Simulation summary

PBEsol predicts that TaTiW2 intermetallic in Imm2 has an enthalpy of formation of -0.07 eV atom⁻¹. PBEsol gives Ta2PtGa3 intermetallic in R-3m a B_0 of 198 GPa. r2SCAN gives ordered TaW0.5Mo0.5 in Fm-3m a calculated density of 15.94 g/cm³, a mean NN distance of 2.790 angstrom, a lattice parameter along the a axis of 6.442 angstrom and a mean distance between the molybdenum site and the 8 closest atoms of 2.790 angstrom. PBEsol predicts that Ga4AlN3As2 in Imm2 has a density of states within about 0.2 eV of the Fermi energy of 0.064 states/eV per atom, a shear modulus (VRH average) of 61.06 GPa, a Hill-averaged Young's modulus of 155.3 GPa, a Voigt-Reuss-Hill Poisson ratio ν_VRH of 0.272, an empirically estimated Vickers hardness of 9.220 GPa and a longitudinal wave velocity of the polycrystalline aggregate of 5.889 km s⁻¹. PET-OMat-S (machine-learned potential) gives zirconium arsenide (Zr3As) in Pm-3n a mean atomic volume of 20.5 Å³/atom. GW (G₀W₀@PBE) predicts that Ca4AsSbO in I4mm (+1.6% equibiaxial strain in (100)) has a calculated E_g^dir of 2.405 eV. HSE06 gives Hf2Cr3Pt intermetallic in R-3m a density of states within about 0.2 eV of the Fermi energy of 0.792 states/eV per atom. r2SCAN predicts that strontium tin selenide (SrSn3Se4) in Pm-3m has a calculated energy gap of 0.00 eV.